DFT results

| Formula | Space group | Case | Theory | Remark | Result |
|---|---|---|---|---|---|
| H-Si(110) surface with each top Si atom singly terminated | - | etch step (*Si)(*SiH)2SiH + H2O(g) + H2O(g) → (*SiH)2SiH(OH) + *SiH + H2O(g) (H2O breaking the Si-Si back bond, with a second H2O as the proton's relay), 1.25 nm² cell | rev-vdW-DF2//r2SCAN+rVV10 | not checked against measurements | combined adsorption energy E_ads of both molecules in the pre-reaction complex (negative if favourable) -0.50 eV; reaction energy from separated reactants to separated products -0.16 eV; ΔE_rxn (separated reactants → separated products, best site found) -0.23 eV; final-state energy relative to the separated reactants (products still adsorbed) -0.52 eV; desorption energy of the gas-phase product 0.36 eV |
| atomic hydrogen adsorbed on the Mo(321) surface with 1.8 preadsorbed acetylacetonate ligands per nm² | - | 1.67 nm² cell, acac: acetylacetonate | RPBE//rev-vdW-DF2 | the same calculation in rev-vdW-DF2 missed its lab check on clean surfaces; the layer has a lower arrangement that the search missed | ΔE_form, H2(g) reference -0.34 eV |
| H interstitial in amorphous In-Ga-O (In:Ga = 1:1) | - | 180-atom sample no. 1 | r2SCAN | a learned potential made the glass; the activation energy is too high, to judge by measurements | effective long-range hopping barrier with the deepest site as energy zero, charge +1 1.24 eV |
| amorphous Ga-Zn oxide (Ga:Zn = 1:1) | - | O atom (bonded to 1 Ga and 2 Zn; 2.82 Å from the defect) at an O vacancy holding two H (charge 0; as two H on metals; the missing O was bonded to 2 Ga and 1 Zn; nearest metals Ga at 1.7 Å, Ga at 2.9 Å, Ga at 3.1 Å, Zn at 3.6 Å and Ga at 3.7 Å) | r2SCAN | not checked against measurements; a learned potential made the glass; includes a lasting rearrangement of the glass; with the core hole its sign may differ | initial-state chemical shift of the O 1s binding energy from its mean in the defect-free film -0.30 eV; defect-induced initial-state shift in the O 1s binding energy of the same atom 0.00 eV |
| F-covered AlN(0001) (3 F per 4 topmost Al) | - | C atom (bonded to 3 H and Ga, and to Al of the surface; C-Ga 2.10 Å, C-surface Al 2.08 Å) of intact adsorbed GaMe3, coverage 1.00 per nm² | r2SCAN+rVV10 | the slab has an unscreened polarization field; at best metastable, as a reacted form is lower; a bond of the surface opens | smallest bonded C–H distance 1.09 angstrom; length of the longest carbon–hydrogen bond 1.11 angstrom; height above the topmost non-hydrogen atom of the adsorbate-free surface 0.4 angstrom |
| single Zn adatom at a densely packed step edge of Ta(110) | - | - | transition-state theory on r2SCAN+rVV10 with PBEsol's prefactor | this method missed its lab check on barriers; the slab's magnetism may be an artefact | periphery-diffusion hopping rate per path along the foot of the step at 25 °C 5.3e+07 s⁻¹; periphery-diffusion hopping rate per path along the foot of the step at 100 °C 4.4e+08 s⁻¹; periphery-diffusion hopping rate per path along the foot of the step at 250 °C 5e+09 s⁻¹; periphery-diffusion hopping rate per path along the foot of the step at 400 °C 1.9e+10 s⁻¹ |
| reaction Ir(cod)(Cp)* + O* → Ir(cod)* + cyclo[CH(O)CHCHCHCH]* on Ir(211) | - | cod: 1,5-cyclooctadiene | harmonic transition-state theory on RPBE//rev-vdW-DF2 | an adsorbate's ring lies on the surface, and has nearly left its metal; the saddle is only one stage's, and another may be higher; the barrier may be far too high, as the path may not begin at the reactant's lowest pose; DFT didn't follow the whole path | log10 of the forward rate constant in s⁻¹ at 200 °C, per site at unit coverages -17.5; log10 of the forward rate constant in s⁻¹ at 300 °C, per site at unit coverages -12.4; log10 of the forward rate constant in s⁻¹ at 400 °C, per site at unit coverages -8.8 |
| cubic Cu | Fm-3m | solute element Ge at the (100)-oriented free surface, unreconstructed, with the step along [011], on the vicinal (9 -1 1) surface with terraces 11.4 Å wide, one Ge per 7.6 Å of step, with Ge attached to the step as an adatom | PBEsol | - | Δz above the unrelaxed step-edge atoms -0.12 angstrom; signed horizontal distance from the ideal, unrelaxed step edge (downhill positive) 2.47 angstrom; nearest Ge–Cu separation 2.43 angstrom |
| single interstitial In atom in a-Ni50Zr50 | - | relaxed from the largest voids, mean over sites | PBEsol on r2SCAN geometries | not checked against measurements; a learned potential made the glass | E_sol vs. bulk In 0.00 eV; E_sol at the saddle point of the easiest hop, referenced to bulk In 1.21 eV |
| ZrSiO4 | I41/amd | C on O's site next to a vacancy of O, in the lowest form on its migration path | HSE06 | not checked against measurements | relaxation volume in charge state -2 with the Fermi level at the valence band maximum 5.8 Å^3; Ω_rel for q = -2 with EF at the conduction-band minimum -3.0 Å^3 |
| the aqueous cleavage of the In-O bond of In(OH)2(H2O)-OIn(OH)2(H2O) (a cluster model of In2O3) by water (helped by NH3) | - | 3 further explicit waters, etchant at 1 mol/L, hydrolysis | PBE0-D3(BJ)/SMD//B3LYP-D4 | this method missed its lab check; in ωB97M-V/SMD it lies below a neighboring minimum, so is no barrier from that side; includes the metal's uptake of water; the metal may hold too few waters; forms with a further bridge, which can be much lower, were left out | G(TS) − ΣG(isolated reactants) for In–O bond cleavage at 25 °C -14.4 kJ/mol |
| uncovered (111) face of aluminum | - | band of the twist of CH2 bonded to C and Ru (mixed with the rock of CH2 bonded to C and Ru; the lower in wavenumber of 2 such; one mode per cell) at the reacting site after the step Ru(dmbd)(CO)3 → Ru(dmbd)(CO)2* + CO* (dmbd = 2,3-dimethylbutadiene), 1.1 nm² cell | r2SCAN+rVV10 | such values missed their lab check in r2SCAN+rVV10; the product may have lower forms | wave number (harmonic) 773 cm^-1; harmonic frequency of the deuterated isotopologue (D replacing H) 576 cm^-1 |
| a-InGaO (In:Ga = 2:1) | - | In atom (bonded to 6 O; 2.59 Å from the defect) at an O vacancy holding two H (charge +2; as one H on metal and a hydroxyl; the missing O was bonded to 4 In; nearest metals In at 2.1 Å, In at 2.2 Å, In at 2.5 Å, In at 2.6 Å and Ga at 3.6 Å) | r2SCAN | such values missed their lab check, which had only other elements; a learned potential made the glass | ¹¹⁵In C_Q -245 MHz; electric field gradient asymmetry parameter 0.71 |
| freestanding anatase-phase (I41/amd) TiO2 nanosheet with (101) faces and 6 cation layers | - | 2×1 cell, bare, doped with 1 Al for Ti and 1 interstitial H per 39 Å² cell, dopants in the outermost cation layer | r2SCAN+rVV10 | not checked against measurements | dopant-induced mean bond-vector change of cation layer 1 (layers counted from the face near the dopants) 0.12 angstrom; dopant-induced mean bond-vector change of cation layer 2 (layers counted from the face near the dopants) 0.05 angstrom; dopant-induced mean bond-vector change of cation layer 3 (layers counted from the face near the dopants) 0.02 angstrom; dopant-induced mean bond-vector change of cation layer 4 (layers counted from the face near the dopants) 0.01 angstrom; dopant-induced mean bond-vector change of cation layer 5 (layers counted from the face near the dopants) 0.01 angstrom; dopant-induced mean bond-vector change of cation layer 6 (layers counted from the face near the dopants) 0.00 angstrom |
| a-InZnO (In:Zn = 1:5) | - | O atom (bonded to 4 Zn; 3.88 Å from the defect) at interstitial H (charge -1; as a hydroxyl; nearest metals Zn at 2.4 Å, Zn at 2.6 Å, Zn at 2.7 Å, Zn at 2.9 Å and Zn at 3.0 Å) | LAK on r2SCAN geometries | such values missed their lab check; a learned potential made the glass; it may ionize in a larger cell; metals trap two of the electrons, and in HSE06 such forms are almost never as stable as charge +1 | electric quadrupole coupling constant C_Q of the O-17 nucleus -1.85 MHz |
| alpha-Al2O3 | R-3c | C–C complex (C_O–C_Al), in its lowest form at each charge | DD-r2SCAN | not checked against measurements | algebraically smallest eigenvalue of Pij, the elastic dipole tensor, in the -1 charge state with EF at the valence-band edge (positive if the crystal expands) 3.3 eV; second-largest principal value of the elastic dipole tensor Pij at q = -1 with the Fermi level at the valence band edge (positive sign for expansion) 4.8 eV; largest principal value of the elastic dipole tensor in charge state -1 with the Fermi level at the VBM (positive for lattice expansion) 8.5 eV |
| hydrogenated amorphous silicon carbide (a-SiC:H, 42 at.% H, Si40C44H60 cell) | - | reaction Si-C + HBr → Si-Br + H-C of one molecule with one Si-C bond, at one 1.88 Å bond picked as typical, with the attacked Si bonded to 3 C and 1 Si, and the leaving C to 2 H and 2 Si at angles of 101°, 113° and 116° to the bond | r2SCAN+rVV10 | this method missed its lab check on reaction energies; the glass is a bond-switching model | reaction energy relative to the gas-phase molecule and the pristine glass (negative = exothermic) 0.28 eV |
| orthorhombic TiSi2 | Fddd | randomly distributed substitutional Ni on Ti sites, 11.9 per 100 lattice sites, or 36% of the Ti sites | LDA on PBEsol geometries | - | g(EF), electronic density of states per atom at the Fermi level 0.39 states/(eV atom) |
| transition state of the gas-phase abstraction Pt(CH3)2(cod) + Br → Pt(CH2)(CH3)(cod) + HBr | - | doublet path; cod: 1,5-cyclooctadiene | ωB97X-D3(BJ) | - | magnitude of ν_imag 40 cm^-1; net charge of the first reactant fragment from Hirshfeld population analysis 0.15 e; fragment spin population of reactant 1 0.97 |
| alpha-quartz SiO2 | P3221 | N–Hf complex (N_O–Hf_Si), in its lowest form at each charge | DD-r2SCAN | depends on the cell's size; not checked against measurements | relaxation volume in charge state +2 with the Fermi level at the valence band maximum -2.0 Å^3; Ω_rel for q = +2 with EF at the conduction-band minimum 39.3 Å^3 |
| As_In near the HfO2/In-terminated InAs(001) interface | - | 6.7 Å into the InAs from interface 2, the lower cation-terminated (001) face of InAs against HfO2, at a site bonded to 4 As | HISS | one site in one model; the same calculation in HSE06 missed its lab check | effective correlation energy U_eff at charge state +1 0.29 eV |
| individual chlorine adatom on the surface of monolayer 1T-PtSe2 | - | - | r2SCAN+rVV10 | may depend on the cell and k-mesh | nearest-neighbour distance to Se at the saddle point for the most facile hop 2.80 angstrom; height h at the TS of the most favorable hop, above the top atom of the clean surface 2.00 angstrom; net Bader charge at the saddle point of the lowest-energy hopping path -0.45 e; absolute Hirshfeld spin moment of the adatom at the saddle point of the easiest hop 0.24 Bohr magnetons |
| reaction Ru(cod)(CO)3* → Ru(CO)3* + cod* on Ru(0001) precovered with 7.5 NH per nm² | - | 1.59 nm² cell, cod: 1,5-cyclooctadiene | rev-vdW-DF2 | this method missed its lab check on clean surfaces' barriers; it may split as it lands; the layer has a lower arrangement that the search missed; only an estimate, as no saddle converged | barrier height from the adsorbed reactant to the transition state 2.25 eV |
| reaction [Ge(C2H4NO2)2(OH)2] + H2O ⇌ [Ge(C2H4NO2)2(OH)3]⁻ + H⁺ in aqueous solution | - | ligand, in any protonation state: glycinate | ωB97M-V/C-PCM//B3LYP-D4 with no outer waters and a literature proton hydration energy | the same calculation in ωB97M-V/SMD missed its lab check | pKa value at 25 °C 12.9 |